Simulation summary

formula	space group	case	method	remark	result
CoIrF₆	#148	-	DFT (r2SCAN)	-	density of states within about 0.4 eV of the Fermi energy 0.522 states/eV per atom; spin polarisation in the vicinity of the Fermi level -75.50 %; maximum local spin moment 2.826 Bohr magnetons
Ti₃AuAl₂	#123	-	MN15-L	-	density of states within about 0.4 eV of the Fermi energy 0.822 states/eV per atom
CaMg₈Al₄	#12	neutral Mg monovacancy (V_Mg) (12-fold site), 26-atom simulation cell	hybrid DFT (HSE06)	-	density of states within about 0.4 eV of the Fermi energy 0.355 states/eV per atom
Zr₈Sn₂C₄SbAs	#44	-	DFT (r2SCAN)	-	density of states within about 0.4 eV of the Fermi energy 0.384 states/eV per atom; energy of mixing ΔE_mix (reference states: Zr₄SnC₂Sb and Zr₄SnC₂As, both in space group P-6m2) 18.94 meV atom⁻¹
Ru₆Ta₅MoNi₄	#42	-	r2SCAN+rVV10	-	density of states within about 0.4 eV of the Fermi energy 0.969 states/eV per atom
Zn₂Ag₃	#12	-	HSE12s	doubtful: the k-mesh, or the interpolation on it, may be too coarse	density of states within about 0.4 eV of the Fermi energy 0.225 states/eV per atom
La₂H₅	#141	neutral H self-interstitial (Hᵢ), 28-atom simulation cell	hybrid DFT (HSE06)	-	density of states within about 0.4 eV of the Fermi energy 0.118 states/eV per atom
Ti₄NbW₃Cu₄	#107	-	DFT (LDA)	-	density of states within about 0.4 eV of the Fermi energy 0.679 states/eV per atom
Zr₃Ti₂Ir₃	#193	-	vdW-DF3-opt1	-	density of states within about 0.4 eV of the Fermi energy 0.997 states/eV per atom
Ti6RuAlC4	P-6m2	neutral Ru-on-Ti antisite (site 1 of 3), 48-atom cell	HSE12s	-	density of states within about 0.4 eV of the Fermi energy 0.323 states/eV per atom
Ta3Mo2Rh	P4/mmm	-	DFT (r2SCAN)	-	density of states within about 0.4 eV of the Fermi energy 0.605 states/eV per atom
Mn2AlB2 MAB phase	Cmmm	Ga substituting for B, 1 in 10	DFT-PBEsol	-	density of states within about 0.4 eV of the Fermi energy 0.628 states/eV per atom; spin polarisation in the vicinity of the Fermi level 2.56 %; net spin magnetisation per cell 0.557 Bohr magnetons; maximum local spin moment 0.372 Bohr magnetons
Ga₄NP₃	#25	S at the P position (S_P) (site 1 of 2), substituted fraction x = 1/12	DFT-PBEsol	-	density of states within about 0.4 eV of the Fermi energy 0.104 states/eV per atom
Co2PtNi	P4/mmm	neutral Co-on-Ni antisite, 32-atom cell	DFT-PBEsol	-	density of states within about 0.4 eV of the Fermi energy 1.151 states/eV per atom; spin polarisation in the vicinity of the Fermi level -57.86 %; net spin magnetisation per cell 37.93 Bohr magnetons; maximum local spin moment 1.802 Bohr magnetons
Sn₄Sb₃Te	#65	neutral Sb self-interstitial (Sbᵢ), 32-atom simulation cell	r2SCAN+rVV10	-	density of states within about 0.4 eV of the Fermi energy 0.409 states/eV per atom
MgCdTe₂	#123	-	DFT-PBEsol	-	density of states within about 0.4 eV of the Fermi energy 0.342 states/eV per atom; energy of mixing ΔE_mix (reference states: CdTe and MgTe, both in space group Fm-3m) 10.07 meV atom⁻¹
La₆GeSe₅	#12	P at the Se position (P_Se) (site 3 of 3), substituted fraction x = 1/15	DFT-PBEsol	-	density of states within about 0.4 eV of the Fermi energy 0.477 states/eV per atom
hP12-WB2	P63/mmc	Bi substituting for W, 1 in 16	hybrid DFT (HSE06)	-	density of states within about 0.4 eV of the Fermi energy 0.227 states/eV per atom
HfTiP	#157	Mn at the Hf position (Mn_Hf), substituted fraction x = 1/9	hybrid DFT (HSE06)	-	density of states within about 0.4 eV of the Fermi energy 0.491 states/eV per atom; spin polarisation in the vicinity of the Fermi level -1.10 %; net spin magnetisation per cell 3.902 Bohr magnetons; maximum local spin moment 4.193 Bohr magnetons
IrPt4Pd3	C2/m	Zn substituting for Pd (next to 4 Pd and 8 Pt), 1 in 12	r2SCAN+D3(BJ)-ATM	-	density of states within about 0.4 eV of the Fermi energy 1.276 states/eV per atom
HfPdSi	#157	neutral Pd antisite on the Si site (Pd_Si) (next to 3 Hf and 6 Pd), 27-atom simulation cell	BEEF-vdW	doubtful: the average over energy may be far from the value at the Fermi level itself, and can even change the other way	density of states within about 0.4 eV of the Fermi energy 0.451 states/eV per atom
HfZr₂TiN₂	#38	S at the N position (S_N) (next to 2 Hf, 2 Ti and 2 Zr), substituted fraction x = 1/8	DFT-PBEsol	-	density of states within about 0.4 eV of the Fermi energy 0.495 states/eV per atom
CaPdAs2	P21/m	neutral Ca vacancy, 32-atom cell	DFT (r2SCAN)	-	density of states within about 0.4 eV of the Fermi energy 0.373 states/eV per atom
CuAu23Si4	I4/mmm	-	r2SCAN+SOC	-	density of states within about 0.4 eV of the Fermi energy 0.309 states/eV per atom